- Zn₇Al in P6̄m2, neutral vacancy on the aluminum sublattice, supercell of 48 atoms: DFT (PBEsol) average DOS within approximately ±0.4 eV of the Fermi level 0.242 states/eV per atom
- Fe₃Co₄NiB₄ in Cmm2: v2-sregTM average DOS within approximately ±0.4 eV of the Fermi level 0.681 states/eV per atom, spin polarisation of the electronic states near the Fermi level -39.64 %, maximum atom-resolved spin moment 2.273 μ_B
- Ta₃PbS₆ in P6₃/mcm, neutral lead antisite on the sulfur site, supercell of 40 atoms: HSE12s average DOS within approximately ±0.4 eV of the Fermi level 0.256 states/eV per atom
- Ir₂Si in Pnma, substitutional lithium on the silicon site, site fraction 1/8: TASK average DOS within approximately ±0.4 eV of the Fermi level 0.415 states/eV per atom
- Nb₅BGe₃ in P6₃/mcm, neutral vacancy on the germanium sublattice, supercell of 36 atoms: AM05 average DOS within approximately ±0.4 eV of the Fermi level 0.505 states/eV per atom
- SrAu₂Ga₂ in P4/nmm: HSEsol average DOS within approximately ±0.4 eV of the Fermi level 0.383 states/eV per atom
- damiaoite (PtIn₂), substitutional antimony on the platinum site, site fraction 1/8: DFT (PBEsol) average DOS within approximately ±0.4 eV of the Fermi level 0.346 states/eV per atom
- cubic Laves phase NbCr₂, substitutional silver on the niobium site, site fraction 1/8: TPSS average DOS within approximately ±0.4 eV of the Fermi level 0.946 states/eV per atom
- Fe₆GaSi in P4/mmm, substitutional osmium on the iron site (site 2 of 3), 16.7% Os-doped: r2SCAN meta-GGA average DOS within approximately ±0.4 eV of the Fermi level 0.716 states/eV per atom, spin polarisation of the electronic states near the Fermi level -35.38 %, net spin magnetization integrated over the cell 12.8 μ_B, maximum atom-resolved spin moment 2.615 μ_B
- ZrIr₂Cu in P4/mmm, substitutional gold on the iridium site, 6.25% Au-doped: vdW-DF-cx average DOS within approximately ±0.4 eV of the Fermi level 0.603 states/eV per atom
- LaAuAs in P63/mmc, Pt substituting for Au, 1 in 8: HSE06 hybrid DFT average DOS within approximately ±0.4 eV of the Fermi level 0.518 states/eV per atom
- FePd₉Sn₂ in P4/mmm, neutral iron antisite on the tin site, supercell of 24 atoms: r2SCAN meta-GGA average DOS within approximately ±0.4 eV of the Fermi level 0.610 states/eV per atom, spin polarisation of the electronic states near the Fermi level -23.35 %, net spin magnetization integrated over the cell 13.89 μ_B, maximum atom-resolved spin moment 3.660 μ_B
- Sn2AsTe in P-3m1, P substituting for Te (site 2 of 2), 1 in 9: HSE06 hybrid DFT average DOS within approximately ±0.4 eV of the Fermi level 0.395 states/eV per atom
- Hf5Te8 in C2/m: N12-SX average DOS within approximately ±0.4 eV of the Fermi level 0.349 states/eV per atom
- Ca₂MgAu₄Ga₃ in P4̄m2: HSE06 hybrid DFT average DOS within approximately ±0.4 eV of the Fermi level 0.388 states/eV per atom
- Sr2PtZn3Ga4 in C222, Au substituting for Zn (5-fold site), 1 in 9: BEEF-vdW average DOS within approximately ±0.4 eV of the Fermi level 0.434 states/eV per atom